According to r²SCAN+rVV10, TcAgLiBr6 (#163) has an ab-plane effective electron mass of 3.7 mₑ and an effective mass of electrons along the crystallographic c axis of 6.2 mₑ. According to r2SCAN, AlAuPt6 (#123) has an elastic shear modulus of 56.5 GPa, an E of 157 GPa, a Poisson's ratio of 0.39, a crystal density of 19 g/cm³, an incompressibility K of 241 GPa and a universal anisotropy factor A_U of 0.87.